| Compound | Symmetry | System | lab value | Method | Remark | Result |
|---|---|---|---|---|---|---|
| HgGa4Sb4Te | No. 8 | - | - | PBEsol | - | V/N 29.7 A^3/atom |
| intermetallic RuAl2(001) | No. 139 | 12.6 Å slab | - | LDA | - | workfunction 3.14 eV |
| ordered Hf0.5Ti3.5AlN3 | No. 156 | - | - | r2SCAN | - | E_f -1.61 eV per atom |
| iron monostannide | - | (10-11) film, roughly 8 angstroms thick | - | LDA | - | workfunction 4.72 eV |
| intermetallic TaW8 | No. 139 | Ta_{W}^{×} defect (next to 8 W), 27-atom cell, Ta-rich growth conditions | - | r2SCAN | - | defect formation enthalpy ΔHf -0.42 eV |
| actinium platinum iodide (AcPtI) | - | I_{Pt}^{×} defect in a sheet, 24-atom supercell, referenced to the pure elements | - | r2SCAN | - | defect formation enthalpy ΔHf 1.05 eV |
| intermetallic Pd8AuZn2(100) | No. 12 | 13.1 Å slab | - | r2SCAN+SOC | doubtful: it includes the strain energy of another functional's geometry | surface energy γ 1.69 J m⁻² |
| gold silver indium antimonide (Au6AgIn2Sb) | No. 8 | Sn_{In} defect (10-fold site), 1 out of 6 | - | PBEsol | - | substitution energy 0.17 eV |
| manganese titanium oxide (Mn2Ti3O8) | No. 12 | - | - | HSE06 | not the ground state | calculated E_gap 2.64 eV |
| lead tin sulfide (PbSnS2) | No. 156 | Au_{Pb} defect, 1 out of 9 | undoped PbSnS2 (Pnma): optical gap = 1.05 eV | HSE06 | - | calculated width of the largest electronic gap close to EF 0.322 eV; calculated E_LUMO − E_HOMO 0.000 eV |
| scandium molybdenum silicide (Sc2MoSi2) | No. 127 | - | - | r2SCAN+SOC | doubtful: it includes the strain energy of another functional's geometry | E_f -0.70 eV per atom |
| hafnium titanium palladium antimonide (Hf2Ti4PdSb) | No. 6 | - | - | HISS | - | density of states within about 0.4 eV of the Fermi energy 0.652 states/eV per atom; mixing enthalpy with respect to Pm-3 Ti6PdSb and Pm-3 Hf6PdSb 27.17 meV atom⁻¹ |
| rubidium palladium fluoride (RbPdF6) | No. 166 | (11-20) face, 3.9 Å slab | - | r2SCAN+rVV10 | - | density of states within about 0.2 eV of the Fermi energy 1.678 states/eV per atom |
| strontium lanthanum selenide (SrLa4Se5) | No. 139 | (110) face, 9.1 Å slab | - | HSE06 | - | density of states within about 0.2 eV of the Fermi energy 0.376 states/eV per atom |
| Bi2TaNbO8 | P2 | - | - | HSE06 | - | calculated E_gap 3.49 eV |
| SrB2C2 | No. 127 | - | - | PBEsol | - | compression modulus 134 GPa |